We ran GGA-PBEsol on a (11-23) slab of Cu5Ge (R32) and found that its surface energy is 1.4 J/m2.
When a (210) slab of Pd2In (Pnma) is calculated with r²SCAN, the surface energy is 1.2 J/m2.
We ran r²SCAN on a (211) slab of CuCd3Zn12Se16 (I-43m) and found that its surface energy is 0.5 J/m2.
We ran r²SCAN on a (201) slab of Sc4CN (C2/m) and found that its surface energy is 1.5 J/m2.
When the (010) surface of Cs8Hg7TiH8F48 (Cm) is calculated with r²SCAN (remark: perhaps lowered by a distortion), the surface energy is 0.3 J/m2.
We ran r²SCAN on a (10-12) slab of ScPtP (P-6m2) and found that its surface energy is 1.3 J/m2.
We ran r²SCAN on a (10-10) slab of W2Ni3Si Laves phase and found that its surface energy is 3.1 J/m2.
We ran r²SCAN on a (100) slab of Ag2NiF4 (P2_1/c) and found that its surface energy is 0.5 J/m2.
We ran r²SCAN on a (001) slab of ScPt2In7 (I4/mmm) and found that its surface energy is 0.9 J/m2.
We ran r²SCAN on a (221) slab of Ti2AgBe2 (P4/mbm) and found that its surface energy is 2.3 J/m2.
When a (10-10) slab of MgZn4S5 (P3m1) is calculated with r²SCAN, the surface energy is 0.5 J/m2.
We ran r²SCAN on a (101) slab of Sr2WO5 (Pnma) and found that its surface energy is 0.7 J/m2.
We ran r²SCAN on a (010) slab of CuMg17Zn9O27 (Cm) and found that its surface energy is 1.5 J/m2.
When a (11-21) slab of YHf2B6 (P6/mmm) is calculated with r²SCAN, the surface energy is 2.6 J/m2.
We ran RPBE on the (103) surface of Tl2BiTe3 (Immm) and found that its surface energy is 0.1 J/m2.
When the (10-1) surface of La4PdCu3 (Pm) is calculated with r²SCAN, the surface energy is 1.0 J/m2.